Simulation summary

Task: estimate the r2SCAN+rVV10 result for a free-standing α-Ga₂O₃(0001) thin film (corundum, R3̄c, 6 cation layers) (orientation given for a 5.0 × 5.0 × 13.4 Å bulk cell, each surface carrying 2 adsorbed H₂O per 22 Å²) (remark: not checked against measurements).
Answer: mean Bader charge of H2O bound to no cations (at the surface) 0.01 e

Task: estimate the hybrid DFT (HSE06) result for a germanium substitutional on nitrogen in GaN (charge 0, spin 1/2, about C1 symmetry, nucleus: Ga with 4 N at 1.93 to 1.95 Å, 5.0 Å from the atom with the most spin).
Answer: quadrupole coupling eQVzz/h of ⁶⁹Ga -7.02 MHz, field-gradient asymmetry η 0.44, net spin on the atom (in its Voronoi cell) 0.007 electrons, net s spin on the atom (in its PAW sphere) 0.001 electrons, net p spin on the atom (in its PAW sphere) 0.004 electrons and net d spin on the atom (in its PAW sphere) 0.003 electrons

Q: What does r2SCAN+rVV10 give for one Kr atom in hydrogenated amorphous silicon carbonitride (SiCN:H) with 21% H (modelled as Si46N32C26H28) (at one cell's lowest site, centred 2.36 Å from the nearest atom of the undisturbed glass, closest contact Kr to H 2.42 Å) (remark: not checked against measurements; the glass is a bond-switching model; bonds of the glass change; counted from a lower form of the glass)?
A: The solution energy (from the free gas, negative if bound) is -0.27 eV and the zero-point correction to the solution energy is 0.01 eV.

Q: What does HSE06 on r2SCAN geometries give for an In atom (bonded to 6 O at 2.11 to 2.41 Å) in amorphous In-Ga-Zn oxide (In:Ga:Zn = 1:3:2) (defect-free, quenched sample 5) (remark: such values missed their lab check, which had only other elements; a learned potential made the glass)?
A: The quadrupole coupling C_Q of ¹¹⁵In is 225 MHz.

Task: estimate the ωB97M-V//ωB97X-D3(BJ) result for gaseous Si(SiH3)F (name: fluoro(silyl)silicon).
Answer: ground-state spin multiplicity 1

Q: What does rev-vdW-DF2 give for CCCCC adsorbed on Al/Ir-terminated IrAl(110)?
A: The shortest bond from adsorbate C to surface Ir is 1.97 Å, the shortest bond from adsorbate C to surface Al is 2.14 Å and the longest C-C bond length within the adsorbate is 1.34 Å.

Task: estimate the transition-state theory on HSE06-D3(BJ)//r2SCAN+rVV10 result for the reaction Mo(CO)6 → Mo(CO)5* + CO at a full inhibitor layer of butanoic acid (bound by nPrCOOH + OH* → C4H7O2* + H2O; 3.4 per nm²) on amorphous SiO₂ with 4.1 OH/nm² (1.45 nm² supercell, gas pressure 10 Pa) (remark: not checked against measurements; one patch of a glass that a learned potential made; the slab has a lower form; with estimated vibrations).
Answer: log10 of the rate constant of the reaction from the adsorbed state in s⁻¹ (250 °C) -2.9

Task: estimate the HSE06 on r2SCAN+rVV10 geometries result for Ga/F co-substituted tetragonal ZrO₂ of space group P42/nmc, with Ga on 12.5% of cation sites and F on 6.25% of anion sites (σ = 0, single SQS configuration, Zr₂₈Ga₄O₆₀F₄) (remark: the same calculation in r2SCAN+rVV10 missed its lab check).
Answer: energy relative to the polar Pca21 phase -6.5 meV per formula unit

Task: estimate the rev-vdW-DF2 result for the reaction SiH3N(CH3)2* → SiH2N(CH3)2* + H* on Co/Si-terminated CoSi(100) precovered with 1.3 iPr-amd per nm² (1.56 nm² cell, iPr-amd: N,N'-diisopropylacetamidinate) (remark: this method missed its lab check on clean surfaces' barriers; it may split as it lands).
Answer: activation barrier from the adsorbed reactant 0.06 eV

Q: What does RPBE ΔSCF on r2SCAN+rVV10 geometries give for an F atom (bonded to C; one of 2 alike) of intact adsorbed CF2 on (111) surface of iridium with 25% of its fcc hollows occupied by oxygen in a 2×2 superstructure (adsorbed at a surface density of 0.98 × 10¹⁴ per cm²) (remark: its lab check passed, but had no case like this; at best metastable, as a reacted form is lower)?
A: The core-level F 1s binding energy (from the Fermi level, calibrated to one measured line) is 686.77 eV.

Task: estimate the r2SCAN+rVV10//rev-vdW-DF2 result for Ru(CH2CHCHCH2)(PhEt) adsorbed on Ru(10-15) (PhEt: ethylbenzene) (remark: the same calculation in rev-vdW-DF2 missed its lab check).
Answer: adsorption energy (negative if bound) -5.07 eV and formation energy (against Ru(s), CH4(g) and H2(g)) 9.53 eV

Task: estimate the DFT (PBEsol) result for an iron substitutional on indium in GaInZnO₄ [R3m, rhombohedral] (neutral defect with 5 unpaired electrons, host modeled as ordered).
Answer: on-site force constant of Fe (softest direction) 6.2 eV/Å², on-site force constant of Fe (intermediate direction) 11.5 eV/Å² and on-site force constant of Fe (stiffest direction) 11.5 eV/Å²

Q: What does RPBE-D3//r2SCAN+rVV10 give for SiH₂I₂ adsorbed at the fluorinated (0001) face of α-Al₂O₃, 15.3 bridging F per square nanometre (coverage 0.73 × 10¹⁴ cm⁻², molecular state) (remark: not checked against measurements)?
A: The adsorption energy (negative if bound) is -0.38 eV.

Q: What does HSE06 on r2SCAN+rVV10 geometries give for polar orthorhombic (Pca21) HfO2 with Si on 6.25% of the cation sites (clamped to the polar phase's (111) plane at -2% biaxial strain, in its own lowest orientation, one quasi-random Hf30Si2O64 cell) (remark: not checked against measurements)?
A: The energy relative to the polar Pca21 film is -1.4 meV per formula unit.

Task: estimate the optB88-vdW//rev-vdW-DF2 result for CH₃CH₂CH₃/ScSi(010) (Sc/Si-terminated, axis convention c < a < b) (remark: the same calculation in rev-vdW-DF2 missed its lab check on binding energies; the program warned about an electronic state).
Answer: harmonic free energy of adsorption at 10 Pa (200 °C) 0.62 eV, harmonic free energy of adsorption at 10 Pa (300 °C) 0.85 eV and harmonic free energy of adsorption at 10 Pa (400 °C) 1.09 eV

Q: What does PBE0-D3(BJ) give for gaseous Cr(acac)3 (acac: acetylacetonato)?
A: The dipole moment is 0.08 D, the HOMO energy is -6.20 eV, the calculated HOMO-LUMO gap is 4.69 eV, the zero-point energy is 895.6 kJ/mol, the standard entropy at 298 K is 705 J/(mol K) and the harmonic wavenumber of the strongest infrared band is 1648 cm-1.

Task: estimate the RPBE on r2SCAN+rVV10 geometries result for a ferroelectric Pca2_1 Hf₀.₅Zr₀.₅O₂(001) film sandwiched between N-terminated WN(0001) electrodes under short-circuit conditions (idealized single-domain stack with sharp interfaces, ordered alloy film of 8 cation planes, its in-plane lattice imposed on WN (NiAs prototype), polarization taken as the change from cubic fluorite) (remark: the same calculation in HSE06 missed its lab check; the electrode is strained by up to 7.2%; the relaxation didn't fully converge; an electrode reconstructed).
Answer: electron barrier (interface that the polarization points away from) 1.17 eV, electron barrier (interface that the polarization points toward) 2.56 eV, hole barrier (interface that the polarization points away from) 3.02 eV and hole barrier (interface that the polarization points toward) 1.64 eV

Task: estimate the transition-state theory on PBE0-D3(BJ) result for the gas-phase reaction PCl3 + H2O → PCl2(OH) + HCl (remark: not checked against measurements; the barrier from the reactants' complex may be much higher).
Answer: log10 of the rate per molecule in s⁻¹ under 100 Pa of the co-reactant (200 °C) -16.1, log10 of the rate per molecule in s⁻¹ under 100 Pa of the co-reactant (300 °C) -12.8 and log10 of the rate per molecule in s⁻¹ under 100 Pa of the co-reactant (400 °C) -10.5

Task: estimate the LAK on r2SCAN geometries result for an O atom (bonded to 3 In and 1 Zn; to 2 In and 1 Zn without the defect; 3.29 Å from the defect) at an O vacancy holding one H (charge +1; as H on metal; the missing O was bonded to 3 In and 1 Zn; nearest metals In at 2.1 Å, In at 2.2 Å, Zn at 2.4 Å, In at 2.8 Å and In at 3.4 Å) in amorphous In-Ga-Zn oxide (In:Ga:Zn = 10:1:1) (remark: such values missed their lab check; a learned potential made the glass).
Answer: quadrupole coupling C_Q of ¹⁷O 2.85 MHz

Q: What does transition-state theory on optB88-vdW//r2SCAN+rVV10 (no better than guessing on published processes) give for the initial uptake of HfCl4 after the inhibitor acetic acid (100 Pa; a layer with a one-molecule gap in each cell wherever it stays, which leaves SiOCH with none) on bare Cu(111) versus methylated amorphous SiO2 (a model of SiOCH), with 2.8 Si-CH3 and 1.4 OH per nm² (precursor at 10 Pa) (remark: r2SCAN+rVV10 missed its lab check on sticking probabilities; first steps on ideal surfaces, not a film's selectivity; one patch of a glass that a learned potential made; the slab may have a lower form; this approach missed its lab check on selectivity; uptake on Cu(111) is rough)?
A: The log10 of the uptake rate on Cu(111) over that on SiOCH (150 °C) is 0.1 and the log10 of the uptake rate on Cu(111) over that on SiOCH (250 °C) is 0.6.

Q: What does r2SCAN+rVV10 give for rock salt AlN with Zn on 16.7% of the cation sites and Zr on 16.7% of the cation sites (stress-free, one quasi-random Al32Zn8Zr8N48 cell)?
A: The effective coordination number of Al is 5.7, the mean bond length of Al is 2.054 Å, the effective coordination number of Zr is 5.8, the mean bond length of Zr is 2.165 Å, the effective coordination number of Zn is 5.6 and the mean bond length of Zn is 2.158 Å.

Q: What does HSE06 on r2SCAN geometries give for an In atom (bonded to 5 O; 2.33 Å from the defect) at interstitial H (charge -1; as a hydroxyl; nearest metals In at 2.3 Å, In at 2.5 Å, Zn at 2.5 Å, In at 2.6 Å and In at 2.8 Å) in non-crystalline In–Ga–Zn oxide with [In]:[Ga]:[Zn] = 4:2:3 (remark: such values missed their lab check, which had only other elements; a learned potential made the glass; metals trap two of the electrons, and in HSE06 such forms are almost never as stable as charge +1; the sign means little, as η is near 1)?
A: The quadrupole coupling C_Q of ¹¹⁵In is 252 MHz.

Q: What does DFT (r2SCAN) give for an O atom (bonded to 1 Ga and 3 Zn; to 1 Ga and 2 Zn without the defect; 3.38 Å from the defect) at an O vacancy (charge 0; the missing O was bonded to 1 Ga and 3 Zn; nearest metals Ga at 1.6 Å, Zn at 1.8 Å, Zn at 2.5 Å, Zn at 2.7 Å and Ga at 3.6 Å) in amorphous Ga-Zn-O with Ga:Zn = 1:1 (remark: such values missed their lab check; a learned potential made the glass)?
A: The quadrupole coupling C_Q of ¹⁷O is 2.69 MHz and the field-gradient asymmetry η is 0.34.

Q: What does HSE06 ΔSCF on r2SCAN+rVV10 geometries give for a surface Al atom (bonded to 3 N, and to C of the adsorbate; 0.1 Å below the adsorbate-free surface's top heavy atom) beside reacted SiMe4 (split into C3H9Si (on Al and N) and CH3 (on Al)) on clean AlN(101̄0) surface (adsorbed at a surface density of 1.08 × 10¹⁴ per cm²) (remark: its lab check passed, but had no case like this; other products may be lower)?
A: The core-level Al 2p3/2 binding-energy shift (relative to the substrate's own line) is 0.75 eV.

Q: What does ωB97M-V//ωB97X-D3(BJ) give for the gas-phase dissociative electron attachment e⁻ + MoCpH(CO)2 → MoH(CO)2 + Cp⁻ (remark: not checked against measurements; a ground state's spin is unsure)?
A: The thermochemical threshold energy at 0 K is 2.57 eV.

Task: estimate the rev-vdW-DF2//r2SCAN+rVV10 result for the removal of one surface atom as ZrCl4(g) on initially clean monoclinic ZrO₂(1̄11) with 5.3 O per nm² each replaced by 2 Cl (simulation cell with a 1.33 nm² cross-section parallel to the surface) (remark: not checked against measurements; a rebuilt layer, which a real surface needn't reach; an upper bound).
Answer: removal energy (at the easiest site found, with any ligands taken from the surface) 1.07 eV

Q: What does DFT (r2SCAN) give for Al on Si's site next to interstitial F in 4H-SiC [P63mc] (4H polytype, charge 0, Cs symmetry, local vibrational mode: the highest of 4, mainly a stretch of C-F) (remark: may lie within the host's longitudinal optical band)?
A: The harmonic wavenumber is 977 cm-1.

Q: What does r2SCAN+rVV10 give for perovskite SrTiO₃ with 1 Sr replaced by Ba in a supercell of 4 formula units ((001) film clamped to the lattice of SrMoO3, space group Pmm2, pseudocubic axes a ≤ b) (remark: not checked against measurements; for one orientation of the dopants; the cell is polar, so this may be a frozen ferroelectric's response; omits the quantum motion that keeps real SrTiO3 non-polar; includes local shifts around the defects)?
A: The ionic polarization from formal charges is 19.6 μC/cm².

Q: What does DFT (PBEsol) give for the band of the torsion of OH2 bonded to Zn (mixed with the bend of OH bonded to Zn; 4 modes per cell) on ZnO(101̄0) (wurtzite, hydroxylated, terminal OH 3.0/nm², bridging OH 3.0/nm², H₂O 3.0/nm²) (cell covering 1.3 square nanometres) (remark: not checked against measurements)?
A: The infrared intensity (per cell, field normal to the surface) is 14 km/mol.

Q: What does transition-state theory on ωB97M-V//PBE0-D3(BJ) give for the gas-phase reaction ReO3Me + HF → ReO3F + CH4 (remark: not checked against measurements; the barrier from the reactants' complex may be much higher)?
A: The log10 of the rate per molecule in s⁻¹ under 100 Pa of the co-reactant (200 °C) is -12.9, the log10 of the rate per molecule in s⁻¹ under 100 Pa of the co-reactant (300 °C) is -10.2 and the log10 of the rate per molecule in s⁻¹ under 100 Pa of the co-reactant (400 °C) is -8.3.

Q: What does optB88-vdW//r2SCAN+rVV10 give for the reaction OH* + BuSH → SBu* + H2O (BuSH = butanethiol) on Cu2O(100) with 5.6 bridging OH per nm² (a model of copper's native oxide) (1.43 nm² cell) (remark: r2SCAN+rVV10 missed its lab check on barriers)?
A: The activation barrier (from the adsorbed state) is 0.61 eV and the transition-state energy (relative to the separated reactants) is -0.22 eV.

Task: estimate the LAK on r2SCAN geometries result for a Ga atom (bonded to 5 O at 1.84 to 2.17 Å) in amorphous In-Ga oxide (In:Ga = 1:5) (defect-free, quenched sample 1) (remark: such values missed their lab check; a learned potential made the glass; the sign means little, as η is near 1).
Answer: quadrupole coupling C_Q of ⁷¹Ga -24.9 MHz